Calculated properties

- the reaction CH3CH2OH* → CH2CH2OH* + H* on Ir(111) precovered with 1.9 (MeCp) per nm², 1.61 nm² cell: RPBE//rev-vdW-DF2 (remark: the reactant is unbound in this method, so this means little) activation barrier from the adsorbed reactant 1.19 eV
- reaction Ru(chd)(CO)3* → Ru(cyclo[CH2CHCHCHCHCH])(CO)3* + H* on Al-terminated RuAl(100) precovered with 14.9 Al per nm², 1.61 nm² cell, chd: 1,3-cyclohexadiene: rev-vdW-DF2 (remark: this method missed its lab check on clean surfaces' barriers; the surface itself rearranges; the layer is metastable) activation barrier from the adsorbed reactant 1.66 eV
- reaction Ru(dmbd)(CO)3* → Ru(CH3C(CH2)C(CH2)CH2)(CO)3* + H* on Ru(10-15) precovered with 5.9 NH per nm², 1.69 nm² cell, dmbd: 2,3-dimethylbutadiene: RPBE//rev-vdW-DF2 (remark: the layer rearranges into a higher form than its reference, and a lower one may exist; an adsorbed state may be short-lived; the barrier may be far too high, as the path may not begin at the reactant's lowest pose; the search may have missed a lower arrangement of the layer; further bonds break past the saddle) activation barrier from the adsorbed reactant 0.53 eV
- dissociation of SiI2N(C(CH3)(NCH3))(CH3)* into SiIN(C(CH3)(NCH3))(CH3)* and I* on Co/Si-terminated CoSi2(110): r2SCAN+rVV10//rev-vdW-DF2 (remark: the same calculation in rev-vdW-DF2 missed its lab check) activation barrier from the adsorbed reactant 0.15 eV
- CO2 dissociation to CO + O on Mo(321) with 9.0 preadsorbed CO per nm², lateral cell area: 1.11 nm²: r2SCAN+rVV10//rev-vdW-DF2 (remark: the same calculation in rev-vdW-DF2 missed its lab check on clean surfaces' barriers; the layer rearranges into a higher form than its reference, and a lower one may exist; the layer has a lower arrangement that the search missed; the barrier may be far too high, as the path may not begin at the reactant's lowest pose; the search may have missed a lower arrangement of the layer) activation barrier from the adsorbed reactant 0.66 eV
- reaction Rh(EtCp)(cod)* → Rh(EtCp)* + cod* on Rh(211), cod: 1,5-cyclooctadiene: RPBE//rev-vdW-DF2 (remark: an adsorbate's ring lies on the surface, and has nearly left its metal; the barrier may be far too high, as the path may not begin at the reactant's lowest pose; DFT didn't follow the whole path; the reactant is unbound in this method, so this means little) activation barrier from the adsorbed reactant 0.39 eV
- reaction Zr(CH3O)(CH3)* → Zr(CH3O)* + CH3* on Al-terminated D0₂₃-ZrAl3(110): rev-vdW-DF2 (remark: this method missed its lab check; the saddle has no imaginary mode on a rigid slab) activation barrier from the adsorbed reactant 0.77 eV
- the reaction Ni(EtCp)2* → Ni(EtCp)* + (EtCp)* on Ni/Si-terminated NiSi(111) precovered with 5.2 Cl per nm², 1.54 nm² cell: r2SCAN+rVV10//rev-vdW-DF2 (remark: the same calculation in rev-vdW-DF2 missed its lab check on clean surfaces' barriers; the layer rearranges into a higher form than its reference, and a lower one may exist; the search may have missed a lower arrangement of the layer; a lower path may have been missed; DFT didn't follow the whole path; the saddle is mainly another motion than the bond's breaking) activation barrier from the adsorbed reactant 0.89 eV
- reaction Cu(dmap)2* → Cu(dmap)* + dmap* on Al-terminated θ-CuAl2(001) precovered with 5.5 C2H5 per nm², 1.83 nm² cell, dmap: 1-dimethylamino-2-propoxide: RPBE//rev-vdW-DF2 (remark: the surface itself rearranges; the layer rearranges into a higher form than its reference, and a lower one may exist; an adsorbed state may be short-lived; it may split as it lands; the reactant is unbound in this method, so this means little) activation barrier from the adsorbed reactant 0.53 eV